According to r2SCAN+U, FeP2O6 [C2/c, #15] has a distance to the next valence band of its spin of 0.00 eV.